Computed values

1. Cd on B's site beside a vacancy of N in free-standing monolayer h-BN: r2SCAN+rVV10+SOC (remark: the electrons may not be bound; such values missed their lab check) E(-/2-) - E_VBM 6.00 eV, ε(-1/-2) − E_vac -0.04 eV